When the Si-Si bond-breaking attack of OH⁻(aq) on the Si(OH)F2-SiH3 cluster model of silicon (3 further explicit waters, etchant at 1 mol/L, associative path) is calculated with DLPNO-CCSD(T)/CBS//B3LYP-D4 plus ωB97M-V/SMD solvation (remark: this method missed its lab check; the change with temperature is unreliable), the log₁₀(k_TST/s⁻¹) per bond (80 °C, [etchant] = 1 M) is 3.7.
When Si-Si bond cleavage in Si(SiH3)2(OH)-SiH3 (a cluster model of silicon) by F⁻ in aqueous solution (4 further explicit waters, etchant at 1 mol/L, associative path) is calculated with r2SCAN-D4/SMD//B3LYP-D4 (remark: this method missed its lab check; the change with temperature is unreliable), the log₁₀(k_TST/s⁻¹) per bond (80 °C, [etchant] = 1 M) is 1.4.
We ran LC-ωPBE-D3(BJ)/SMD//B3LYP-D4 on the reaction of HCl with YCl2(H2O)–OY(OH)2(H2O) (model compound for Y2O3) that cleaves the Y–O linkage in aqueous solution (3 further explicit waters, etchant at 1 mol/L, its parts already together, a path on which the metal first binds the new group) (remark: this method missed its lab check; the change with temperature is unreliable; the metal has fewer neighbors than in many solids, so may react far more easily than its film; the metal may hold too few waters; ωB97M-V's barriers on metals are below measured ones; forms with a further bridge, which can be much lower, were left out) and found that its per-bond log10 TST rate (rate in s⁻¹) for 1 M preassociated etchant at T = 80 °C is 3.0.
When the cleavage of the Si-N bond in Si(OH)3-NH2 (a Si3N4 model cluster) by aqueous F⁻ (no further explicit waters, etchant at 1 mol/L, associative path) is calculated with ωB97M-V/C-PCM//B3LYP-D4 (remark: this method missed its lab check; the change with temperature is unreliable; with so few waters the separated reactants lie too high, so the etchant seems too reactive; ωB97M-V's Si-N barriers are far below those from measured etch rates), the log₁₀(k_TST/s⁻¹) per bond (80 °C, [etchant] = 1 M) is 2.0.
We ran LC-ωPBE-D3(BJ)/SMD//B3LYP-D4 on Si–N bond cleavage in SiF3-N(SiH3)2 (a silicon nitride cluster model) by OH⁻ with N(CH3)4⁺ in aqueous solution (3 further explicit waters, etchant at 1 mol/L, its parts already together, associative path) (remark: this method missed its lab check; the change with temperature is unreliable; ωB97M-V's Si-N barriers are far below those from measured etch rates) and found that its per-bond log10 TST rate (rate in s⁻¹) for 1 M preassociated etchant at T = 80 °C is 0.5.
When the aqueous oxidation of the Si-Si bond of SiH2-SiH2 in the ring SiH2(SiH2)3 (a cluster model of amorphous silicon) by peracetic acid (3 further explicit waters, etchant at 1 mol/L, multistep oxidation) is calculated with ωB97M-V/C-PCM//B3LYP-D4 (remark: this method missed its lab check; the change with temperature is unreliable), the log₁₀(k_TST/s⁻¹) per bond (80 °C, [etchant] = 1 M) is -4.2.
When the aqueous oxidation of the Si-Si bond of Si(OH)F-Si on an edge of a ten-atom cage cut from silicon and capped with H, as on a (100) face (a cluster model of silicon) by peracetic acid (3 further explicit waters, etchant at 1 mol/L, multistep oxidation) is calculated with PBE0-D3(BJ)/SMD//B3LYP-D4 (remark: this method missed its lab check; the change with temperature is unreliable), the log₁₀(k_TST/s⁻¹) per bond (80 °C, [etchant] = 1 M) is 2.0.
We ran r2SCAN-D4/SMD//B3LYP-D4 on the cleavage of the Si-N bond in Si(NH2)F2-NH2 (a Si3N4 model cluster) by aqueous F⁻ (3 further explicit waters, etchant at 1 mol/L, associative path) (remark: this method missed its lab check; the change with temperature is unreliable; ωB97M-V's Si-N barriers are far below those from measured etch rates) and found that its log₁₀(k_TST/s⁻¹) per bond (80 °C, [etchant] = 1 M) is 5.4.
We ran LC-ωPBE-D3(BJ)/SMD//B3LYP-D4 on hydrolytic cleavage of the Si–O bond in a Si(OH)3-OGe(OH)3 cluster representing the oxide of SiGe in water (3 further explicit waters, in pure water, associative path) (remark: this method missed its lab check; the change with temperature is unreliable) and found that its decadic logarithm of the Eyring–Polanyi rate per bond in s⁻¹ at 80 °C in neat water is -0.3 and its decadic logarithm of the Eyring–Polanyi rate per bond in s⁻¹ at 160 °C in neat water is 0.0.
We ran LC-ωPBE-D3(BJ)/SMD//B3LYP-D4 on OH⁻-mediated Si–N bond breaking in the Si(NHSiH3)2(NH2)-NHSiH3 cluster model of silicon nitride in water (3 further explicit waters, etchant at 1 mol/L, associative path) (remark: this method missed its lab check; the change with temperature is unreliable; ωB97M-V's Si-N barriers are far below those from measured etch rates) and found that its log₁₀(k_TST/s⁻¹) per bond (80 °C, [etchant] = 1 M) is 2.1.
We ran LC-ωPBE-D3(BJ)/SMD//B3LYP-D4 on the aqueous cleavage of the Ge-Ge bond of Ge(SiH3)2(OH)-GeH3 (a cluster model of SiGe) by OH⁻ (3 further explicit waters, etchant at 1 mol/L, associative path) (remark: this method missed its lab check; the change with temperature is unreliable; ωB97M-V's barriers for Ge and SiGe are far above those from measured etch rates) and found that its log₁₀(k_TST/s⁻¹) per bond (80 °C, [etchant] = 1 M) is -5.0.
We ran PBE0-D3(BJ)/SMD//B3LYP-D4 on acid hydrolysis of the Si–O bond in the SiO2 cluster model SiF3-OSiH3 by aqueous H3O⁺ (3 further explicit waters, etchant at 1 mol/L, associative path) (remark: this method missed its lab check; the change with temperature is unreliable; probably too high, as the hydronium must stay beside the bond) and found that its log₁₀(k_TST/s⁻¹) per bond (80 °C, [etchant] = 1 M) is 1.5 and its log₁₀(k_TST/s⁻¹) per bond (160 °C, [etchant] = 1 M) is 1.6.